Calculated properties

We ran r2SCAN on a (010)-oriented AgCa2Si3 surface (Fmmm, orthorhombic) (AgSi3-terminated, with 2 Ca beneath) and found that its vacuum work function is 4.79 eV.

When the (110) surface of Y11In6Ge4 (I4/mmm) (ending in 2 Y (out of Y4In) over Y4In6Ge2) is calculated with r2SCAN, the vacuum work function is 3.14 eV.

When a (111)-oriented Ga12FeTb4 surface (Im-3m, cubic) (terminated by 3 Ga, with Tb4Ga6 beneath) is calculated with r2SCAN, the vacuum work function is 4.14 eV.

When a (001)-oriented Ti3CN2 surface (Immm, orthorhombic) (terminated by half a plane of TiC, with TiN beneath) is calculated with r2SCAN, the vacuum work function is 3.63 eV.

We ran r2SCAN on the (0001) surface of LaYAg2Sn2 (P3m1) (ending in half a plane of La over Sn) and found that its vacuum work function is 2.12 eV.

We ran r2SCAN on a (0001)-oriented VPrGe3 surface (P63/mmc, hexagonal) (V-terminated, with PrGe3 beneath) and found that its vacuum work function is 3.34 eV.

When a (111)-oriented SnPdIrMg surface (F-43m, cubic) (Pd-terminated, with Sn beneath) is calculated with r2SCAN, the vacuum work function is 4.38 eV.

When a (101)-oriented Bi10Ca11 surface (I4/mmm, tetragonal) (terminated by half a plane of Ca, with Ca beneath) is calculated with r2SCAN+rVV10, the vacuum work function is 3.41 eV.

When the (10-10) surface of Y3NiPt2Zn3 (P-62m) (ending in half a plane of Zn over YNiZn) is calculated with r2SCAN, the vacuum work function is 3.56 eV.

When the (10-10) surface of Ti2GaN (P63/mmc) (ending in 2 N over Ti2Ga) is calculated with r2SCAN, the vacuum work function is 4.76 eV.

We ran r2SCAN on a (10-12)-oriented SnAgY surface (P63mc, hexagonal) (terminated by half a plane of Ag, with Sn beneath) and found that its vacuum work function is 4.04 eV.

We ran r2SCAN on a (103)-oriented Cu3SmBa2O6 surface (P4/mmm, tetragonal) (O-terminated, with O and O beneath) and found that its vacuum work function is 4.13 eV.

When a (100)-oriented ZnAgPtPd surface (P4mm, tetragonal) (AgZn-terminated, with PdPt beneath) is calculated with r2SCAN, the vacuum work function is 4.10 eV.

We ran r2SCAN on a (101)-oriented Ga4Ca3 surface (Immm, orthorhombic) (terminated by half a plane of Ca, with Ca and Ga beneath) and found that its vacuum work function is 2.57 eV.

We ran r2SCAN on a (10-10)-oriented CaCu5-type Co5Y surface (YCo-terminated, with Co beneath) and found that its vacuum work function is 3.22 eV.

When a (001)-oriented Ir2PuSi2 surface (P4/nmm, tetragonal) (Pu-terminated, with Ir beneath) is calculated with r2SCAN, the vacuum work function is 2.37 eV.

When a (011)-oriented Nb2MgO4 surface (Pbcm, orthorhombic) (terminated by 2 O, with MgNb beneath) is calculated with r2SCAN, the vacuum work function is 3.98 eV.

When a (010)-oriented epsilon-copper(I) antimonide surface (terminated by 2 Cu, with CuSb beneath) is calculated with r2SCAN, the vacuum work function is 4.76 eV.

When a (0001)-oriented AlPd2Y surface (P63/mmc, hexagonal) (Pd-terminated, with Al beneath) is calculated with r2SCAN, the vacuum work function is 4.44 eV.

We ran r2SCAN on a (11-20)-oriented Al3Ni2Y surface (P6/mmm, hexagonal) (terminated by 2 Al, with Al beneath) and found that its vacuum work function is 4.35 eV.

We ran r2SCAN on the (101) surface of SrFe2As2 (I4/mmm) (ending in half a plane of Sr over Fe) and found that its vacuum work function is 2.87 eV.

We ran r2SCAN on a (001)-oriented CaLiSi2 surface (Pnma, orthorhombic) (Si-terminated, with Li beneath) and found that its vacuum work function is 3.61 eV.

We ran r2SCAN+rVV10 on a (10-11)-oriented In2EuP2 surface (P63/mmc, hexagonal) (P-terminated, with EuIn (out of EuIn2) and In beneath) and found that its vacuum work function is 4.51 eV.

We ran r2SCAN on a (01-12)-oriented Ru3CoY2 surface (R-3m, rhombohedral) (terminated by half a plane of CoRu, with Y beneath) and found that its vacuum work function is 3.42 eV.